First-principles data

* SnNi8 (#139), double counting: fixed, kelvin: 600: PBEsol+DMFT at 600 K with a fixed double counting, paramagnetic paramagnet's gap by DMFT 0.0 eV, mass enhancement by DMFT 1.9, electronic heat capacity coefficient γ by DMFT, per formula unit 78.3 mJ/(mol K²), paramagnet's largest lasting local moment along one axis by DMFT 0.2 μB, largest instantaneous local moment along one axis by DMFT 1.02 μB
* Tl3VO4 (R3m): DFT (r2SCAN) volume 19.7 Å³/atom
* Zr2N2S (P-3m1): DFT (PBE) calculated least direct gap 1.63 eV
* SrLi2Te2 (#139): DFT (PBE) formation energy -1.24 eV/atom
* WCeO3N (#9): r2SCAN+rVV10 (remark: the magnetic order is undecided) net magnetic moment 0.17 μB/atom
* BGO (Bi4Ge3O12): hybrid DFT (HSE06) calculated least direct gap 5.04 eV, calculated band gap with spin-orbit coupling 4.55 eV, density 6.94 g/cm³, energy above competing phases -35 meV/atom; vs expt.: band gap = 4.1 eV (eulytite, 298 K, approximate value), density = 7.13 g/cm³ (298 K)
* CdPd5Sb (#123): DFT (r2SCAN) net magnetic moment 0.00 μB/atom
* Ir4RhOs4 (#139): DFT (PBE) net magnetic moment 0.00 μB/atom
* α-MoCl3: r2SCAN+rVV10 density 3.70 g/cm³, energy above competing phases -88 meV/atom, cohesive energy 3.75 eV/atom; vs expt.: density = 3.74 g/cm³ (α)
* LaAgSe2 (#14): DFT (r2SCAN) volume 25.4 Å³/atom
* MnPb2TeO6 (#225): DFT (r2SCAN) net magnetic moment 0.00 μB/atom
* RbGaBr3 (Fm-3m): hybrid DFT (HSE06) calculated band gap 0.90 eV